Simulation summary

compound; system; theory; remark; harmonic frequency ω [cm-1]
α-cristobalite SiO2(101) slab bearing 4.9 single silanols (≡Si-OH) per square nanometer of surface; band of the bend of OH bonded to Hf and Si (one mode per cell) at the reacting site after the step O-H* + Hf(NEt2)4 → O-Hf(NEt2)3* + HNEt2, slab model with a cell area of 1.6 nm²; r2SCAN+rVV10; "such values missed their lab check in r2SCAN+rVV10; the product may have lower forms"; 908